Relaxed structures from a DFT study of the reaction Rh(cod)(Cp)* → Rh(cyclo[CCH2CH2CHCHCH2CH2CH])(Cp)* + H* on Rh(211) precovered with 7.9 O per nm²

They can include metastable forms and reference structures, such as a clean host or a free molecule. Learned potentials proposed many of the starting structures, and made any amorphous part.

A slab (O14Rh120), relaxed in rev-vdW-DF2 with the first 60 atoms held:
134
Lattice="13.4753 0 0 -2.6951 13.2031 0 0 0 27.5" pbc="T T F"
Rh 6.738 0 6
Rh -0.27 1.32 6
Rh 6.199 2.641 6
Rh -0.808 3.961 6
Rh 5.66 5.281 6
Rh -1.347 6.601 6
Rh 5.121 7.922 6
Rh -1.887 9.242 6
Rh 4.582 10.562 6
Rh -2.426 11.883 6
Rh 2.156 0.44 6.778
Rh 8.624 1.76 6.778
Rh 1.617 3.081 6.778
Rh 8.085 4.401 6.778
Rh 1.078 5.721 6.778
Rh 7.546 7.042 6.778
Rh 0.539 8.362 6.778
Rh 7.007 9.682 6.778
Rh 0 11.002 6.778
Rh 6.468 12.323 6.778
Rh 11.05 0.88 7.556
Rh 4.043 2.2 7.556
Rh 10.511 3.521 7.556
Rh 3.504 4.841 7.556
Rh 9.972 6.161 7.556
Rh 2.965 7.482 7.556
Rh 9.433 8.802 7.556
Rh 2.426 10.122 7.556
Rh 8.894 11.443 7.556
Rh 1.887 12.763 7.556
Rh 0 0 8.334
Rh 6.468 1.32 8.334
Rh -0.539 2.641 8.334
Rh 5.929 3.961 8.334
Rh -1.078 5.281 8.334
Rh 5.39 6.601 8.334
Rh -1.617 7.922 8.334
Rh 4.851 9.242 8.334
Rh -2.156 10.562 8.334
Rh 4.312 11.883 8.334
Rh 8.894 0.44 9.112
Rh 1.887 1.76 9.112
Rh 8.355 3.081 9.112
Rh 1.347 4.401 9.112
Rh 7.816 5.721 9.112
Rh 0.808 7.042 9.112
Rh 7.277 8.362 9.112
Rh 0.27 9.682 9.112
Rh 6.738 11.002 9.112
Rh -0.269 12.323 9.112
Rh 4.312 0.88 9.89
Rh 10.78 2.2 9.89
Rh 3.773 3.521 9.89
Rh 10.241 4.841 9.89
Rh 3.234 6.161 9.89
Rh 9.702 7.482 9.89
Rh 2.695 8.802 9.89
Rh 9.163 10.122 9.89
Rh 2.156 11.443 9.89
Rh 8.624 12.763 9.89
Rh 6.722 0.015 10.626
Rh 6.191 2.663 10.628
Rh 12.66 3.943 10.628
Rh 12.128 6.583 10.634
Rh 5.104 7.934 10.648
Rh 11.585 9.228 10.644
Rh 13.199 1.301 10.655
Rh 5.632 5.302 10.671
Rh 4.569 10.591 10.664
Rh 11.043 11.857 10.679
Rh 2.157 0.422 11.393
Rh 8.61 1.772 11.387
Rh 1.601 3.047 11.432
Rh 8.066 4.429 11.395
Rh 7.498 7.047 11.438
Rh 0.535 8.349 11.389
Rh 7.005 9.691 11.38
Rh 1.064 5.718 11.457
Rh -0.033 10.988 11.492
Rh 6.429 12.317 11.459
Rh 9.971 6.17 12.149
Rh 11.046 0.875 12.153
Rh 4.055 2.184 12.163
Rh 10.494 3.532 12.17
Rh 3.496 4.81 12.16
Rh 2.957 7.475 12.178
Rh 9.407 8.8 12.191
Rh 2.426 10.107 12.152
Rh 8.885 11.455 12.175
Rh 1.851 12.765 12.192
Rh 6.474 1.429 12.946
Rh 12.899 2.601 13.003
Rh 5.933 4.011 13.029
Rh 12.395 5.2 13.004
Rh 11.859 7.807 12.961
Rh 4.792 9.323 12.98
Rh 4.292 12.015 13.046
Rh 5.362 6.647 13.146
Rh 11.312 10.45 13.08
Rh 10.71 13.156 13.062
Rh 8.852 0.561 13.743
Rh 8.317 3.152 13.657
Rh 1.239 4.263 13.745
Rh 7.265 8.417 13.743
Rh 1.842 1.658 13.791
Rh 7.784 5.779 13.768
Rh 0.297 9.601 13.795
Rh 0.826 6.879 13.878
Rh 6.668 11.114 13.864
Rh -0.288 12.203 13.866
Rh 10.782 2.365 14.461
Rh 3.901 3.391 14.491
Rh 10.272 4.857 14.457
Rh 3.286 5.868 14.646
Rh 9.795 7.674 14.611
O -0.589 7.994 14.615
O 5.884 9.479 14.625
Rh 9.092 10.286 14.614
Rh 2.342 11.204 14.608
Rh 8.559 12.892 14.56
O 0.979 0.107 14.703
Rh 4.657 0.808 14.655
Rh 2.915 8.584 14.689
O 3.562 12.718 14.805
O 4.551 7.3 14.877
O 10.748 9.407 14.856
O 3.18 1.813 15.337
O 8.992 6.054 15.342
O 9.912 0.938 15.423
O 2.333 4.333 15.351
O 1.497 9.692 15.406
O 0.952 12.399 15.424
O 7.794 11.335 15.531
O 1.925 7.027 15.552
